Calculated properties

formula, space group, case, functional, remark, result
CuSF, #12, -, rVV10, -, electronic density of states near the Fermi level (within about 0.4 eV) 0.548 states/eV per atom
Nb-Al-Pt compound Nb2Al3Pt3, #59, "(2,2) superlattice", PBEsol, -, electronic density of states near the Fermi level (within about 0.4 eV) 0.654 states/eV per atom
rubidium strontium calcium phosphide Rb2SrCaP2, #115, -, SCAN, -, directionally averaged hole effective mass (harmonic mean) 1.112 m₀
LiNbO3-type magnesium metatitanate, #161, -, MS-B86bl, doubtful, average electron effective mass 1.84 m₀
ordered InSe0.5S0.5, -, "freestanding sheet, 180°-twisted bilayer, S-on-Se stacking", rev-vdW-DF2, doubtful, ionisation energy 5.89 eV
La-Ir-Al-Ga compound La2Ir2AlGa2, #8, -, r²SCAN, -, average La nearest-neighbor distance 3.042 Å
Sc-Hf-Tl-In compound Sc4Hf2TlIn, #123, "(1,1) superlattice", HSE06, -, E_f -0.22 eV/atom
Eu2Zn2SiGe, #187, "(1,1) superlattice", MACE-MPA-0 (machine-learned potential), -, E_f -0.54 eV/atom
Mo-Fe-Pt compound MoFePt2, #123, -, mBEEF, -, atomic volume 14.1 Å³/atom
TiNi2SiGe, #123, "(2,2) superlattice", r2SCAN-L, -, electronic density of states near the Fermi level (within about 0.4 eV) 0.737 states/eV per atom
ordered Hf1.5Ti1.5Al, #25, "(1,1) superlattice", rSCAN, -, electronic density of states near the Fermi level (within about 0.4 eV) 0.862 states/eV per atom
CuAgO3, C2, 1 + 1 superlattice, r²SCAN, -, average distance d_avg from Ag to the 4 nearest atoms 2.020 Å; average distance d_avg from Cu to the 4 nearest atoms 1.853 Å